CH3OH* → CH3* + OH* on Mo(110) precovered with 8.9 Cl atoms/nm², 1.12 nm² cell; rev-vdW-DF2 (remark: the layer rearranges into a higher form than its reference, and a lower one may exist); C–O distance in the transition state, breaking bond 2.15 Å; absolute value of the transition-state imaginary frequency, frozen slab 380 cm⁻¹; Q_ads^TS (Bader, net) -0.34 e; zero-point vibrational energy correction to the forward reaction barrier -0.11 eV
Al(C2H5)* → Al* + C2H5* (NiAl(100), Al-terminated); RPBE//rev-vdW-DF2 (remark: the barrier may be too low, as DFT didn't follow the whole path); activation energy from the adsorbed reactant 1.06 eV
SiCl2N(CH3)2(a) → N(CH3)2(a) + SiCl2(a), CoSi2(110), Co/Si termination; rev-vdW-DF2 (remark: not checked against measurements); reaction energy relative to isolated adsorbed species, without coadsorbate interactions -0.01 eV
added La atom in a-Nb2O5, charge +3, Fermi level at mid-gap, mean over cells' lowest sites; r²SCAN (remark: not checked against measurements; a learned potential made the glass; the glass settled further in some cells); heat of solution relative to bulk La -8.82 eV; formation energy with μ_La set to the energy of an isolated La atom -12.75 eV
amorphous indium gallium zinc oxide with an atomic ratio of In:Ga:Zn = 1:3:6, In atom (neighbours O at 2.12, 2.17, 2.19 and 2.52 Å; nearest metal Zn at 3.09 Å; 2.81 Å from the defect) with the most spin in its sphere at an O vacancy holding one H (charge 0; as H on metal; the missing O was bonded to 1 In, 1 Ga and 2 Zn; nearest metals Ga at 1.9 Å, Zn at 2.0 Å, Zn at 2.3 Å, In at 2.8 Å and Ga at 3.6 Å); HSE06 on r2SCAN geometries (remark: a learned potential made the glass; it may ionize in a larger cell; this form is never the stable one in HSE06); s-orbital spin population in the atom's PAW sphere 0.217 electrons; on-site p spin magnetisation within the PAW radius 0.063 electrons; d-orbital spin population in the atom's PAW sphere 0.000 electrons
amorphous hydrogenated silicon carbide (a-SiC:H) containing 42 at.% hydrogen (Si40C44H60 model), reaction Si-C + HCl → Si-Cl + H-C of one molecule with one Si-C bond, at one 1.95 Å bond picked as typical, with the attacked Si bonded to 1 H and 3 C, and the leaving C to 4 Si at angles of 108°, 109° and 110° to the bond; r2SCAN+rVV10 (remark: this method missed its lab check on reaction energies; the glass is a bond-switching model); ΔG_r (T = 25 °C, p_i = 1 bar for every gas) 0.37 eV; ΔG_r (T = 400 °C, p_i = 1 bar for every gas) 0.98 eV; ΔG_r (T = 900 °C, p_i = 1 bar for every gas) 1.78 eV
amorphous Al2O3 with 7.2 OH groups/nm², N atom (bonded to C and W) of intact adsorbed W(NtBu)2(NMe2)2, coverage 0.45 per nm²; r2SCAN on r2SCAN+rVV10 geometries (remark: one small patch, and a learned potential made the glass; the surface is metastable, as it has a lower form; at best metastable, as a reacted form is lower); ground-state Bader charge of N -1.14 e; Bader charge on core-ionised N, counting the hole's positive charge -1.06 e; Bader electrons gained by the adsorbate upon core-hole creation (overestimates the charge transfer) 0.12
freestanding (100)-oriented HfO2 thin film 6 cation layers thick, cut from the ferroelectric orthorhombic Pca2_1 phase, polar axis c, 1×2 cell, bare, doped with 1 Si for Hf per 51 Å² cell, dopants in the middle layers; r2SCAN+rVV10 (remark: not checked against measurements; includes the doped film's leaving its phase); average change in bond vectors upon doping, cation layer 1 counted inward from the surface, mean over both sides 0.39 Å; average change in bond vectors upon doping, cation layer 2 counted inward from the surface, mean over both sides 0.58 Å; average change in bond vectors upon doping, cation layer 3 counted inward from the surface, mean over both sides 0.70 Å
gas-phase dissociation LaCp2Br → LaCpBr + Cp; PBE0-D3(BJ)//ωB97X-D3(BJ) (remark: not checked against measurements); D_0 4.29 eV
Cu diffusion along the coincidence interface of Ru(0001) with TiN(001), matched at 16:11 surface cells, rotated by 4.3°, TiN strained by 3.1% and -0.2%; r²SCAN (remark: this method missed its lab check; an idealized interface); ΔE_seg (reference: most stable solute site in bulk Ru, negative = segregation favored) -1.31 eV
second transition state in the aqueous cleavage of the Si-Si bond of Si(NH2)3-SiH3 (a cluster model of silicon-rich nitride) by HF2⁻, 3 further explicit waters, etchant at 1 mol/L, associative path; at this point: Si-F forms; B3LYP-D4/C-PCM; Si–Si(leaving group) distance 2.362 Å; magnitude of the imaginary frequency ν‡ 123 cm⁻¹; forming Si–F bond distance 2.342 Å; angle θ between the incipient bond and the bond to the leaving group (LG) 72 deg
4H-SiC (space group P6_3mc, hexagonal), B-Sc pair (B(Si)–Sc(Si)), 4H polytype, charge -1, spin 1/2, on the hexagonal site of Si and the quasi-cubic site of Si, about Cs symmetry, nucleus: C with 1 B at 1.69 Å, 2 Si at 1.88 Å and 1 Sc at 2.15 Å, with the most spin; DD-PBE0 on HSE06 geometries; A_iso(¹³C) 67.3 MHz; dipolar part of the ¹³C hyperfine interaction, (A∥ − A_iso)/2 54.7 MHz; net spin within the atom's Voronoi cell 0.571 electrons
amorphous In-Zn-O with In:Zn = 5:1, O atom (bonded to 4 In at 2.11 to 2.29 Å), defect-free, quenched sample 3; r²SCAN (remark: such values missed their lab check; a learned potential made the glass; the sign means little, as η is near 1); nuclear quadrupole coupling constant C_Q of ¹⁷O -1.49 MHz; quadrupolar asymmetry 0.95
fcc Cu bicrystal with substitutional Au at its Σ5 (310)[001] symmetric tilt boundary, one Au atom per 0.20 nm² of boundary, pulled along its normal at 0 K with the lateral lattice held, 40-site bicrystal 3.6 Å across at its narrowest with boundaries 12 Å apart; RPBE (remark: not checked against measurements; usually a few % past an instability); theoretical strength σ_th (maximum normal stress in tension) 12.9 GPa
cubic Pd (space group Fm-3m, cubic), Ar at a vacancy trap site, Ar next to 12 Pd, including the vacancy's formation, Ar taken from Ar gas; RPBE on rescaled r2SCAN geometries (remark: not checked against measurements; run without spin, though r2SCAN would give the crystal moments); heat of solution without zero-point correction 4.77 eV; solution energy E_sol with r²SCAN ZPE 4.80 eV
gaseous CoH(chd), name: (1,3-cyclohexadiene)hydridocobalt; binary-encounter-Bethe (BEB) theory on Hartree-Fock orbitals with an ωB97M-V threshold (remark: not checked against measurements); electron-impact ionization rate constant (Maxwellian EEDF, T_e = 2 eV) 7.2e-16 m³/s
hexagonal Pd2Si (space group P-62m, hexagonal), K diffusion via vacancies, on Pd's site, paired with a vacancy of Pd; r²SCAN (remark: not checked against measurements; activation energies built on it missed their lab check); in-plane migration barrier, (001) plane 1.26 eV; E_m (3D), upper bound 4.42 eV; E_saddle,max (solute hops) − E_min (solute–vacancy pair) 1.25 eV
tetragonal ordered In0.5Al0.5P (space group P-4m2, tetragonal), Mn on the In site (Mn(In)); DD-RSH-CAM (remark: less sure for a partly filled d or f shell; this method missed its lab check); (1-/0) level relative to the valence band maximum 0.42 eV; (1-/0) level's depth below the conduction band minimum 1.96 eV
transition structure for formation of ReHF5 and BH2F via gas-phase ligand exchange of ReF6 with BH3, doublet path, step 2 of 2; ωB97X-D3(BJ); Re-F internuclear distance for the bond broken in going from reactants to products 2.46 Å; Mayer bond order of the Re–F bond broken in the reaction 0.16; B-H internuclear distance for the bond broken in going from reactants to products 1.79 Å; Mayer bond order of the B–H bond broken in the reaction 0.14; Re–H separation for the bond created by the reaction 1.67 Å; Re-H Mayer bond order (bond formed by the reaction) 0.79
polar orthorhombic (Pca21) ZrO2 with Lu on 6.25% of the cation sites and compensating vacancies on 1.56% of the O sites, (001) film at 0% biaxial strain, one quasi-random Zr30Lu2O63 cell, lowest unconstrained path found for polarization reversal in 32 formula units; HSE06 on r2SCAN+rVV10 geometries (remark: not checked against measurements); polarization reversal barrier 28.7 meV per formula unit
gaseous P(OH), name: hydroxophosphorus; binary-encounter-Bethe (BEB) theory on G0W0 levels//ωB97X-D3(BJ) (remark: this method missed its lab check); σ_max (total electron-impact ionization) 5.64 Å²
Ge-Ge bond-breaking step in germanium etching by aqueous F⁻ (cluster model Ge(GeH3)(OH)2-GeH3), 2 further explicit waters, etchant at 1 mol/L, associative path; r2SCAN-D4/SMD//B3LYP-D4 (remark: this method missed its lab check); Gibbs free energy of the product complex relative to the separated reactants at 25 °C 3.7 kJ/mol
clean InP(110) surface, etch step CH3Cl(g) → CH3 (on 1 P) + Cl (on 1 In) (CH3Cl breaking its C-Cl bond), 1.47 nm² cell; rev-vdW-DF2//r2SCAN+rVV10 (remark: not checked against measurements); ΔE_ads before reaction (negative if bound) -0.49 eV; energy of reaction, separated reactants to product -1.64 eV
SnF4(001), reaction Sn* + 4 F* + 3 CF3COOH(g) → Sn vacancy + SnF(CF3COO)3(g) + 3 HF(g) at a top Sn atom (originally bonded to 6 F), 1.65 nm² cell; HSE06-D3(BJ)//r2SCAN+rVV10 (remark: r2SCAN+rVV10 missed its lab check on which materials etch); overall ΔE per removed atom 3.85 eV